Calculations on an orthorhombic WIr₂O₆(1 1 0) slab (space group Pna2₁) (against: water) with DD-RSH-CAM, as a correction to r2SCAN yield an ionisation energy (DD-RSH-CAM) of 5.74 eV and an E_vac − E_CBM (DD-RSH-CAM) of 4.56 eV.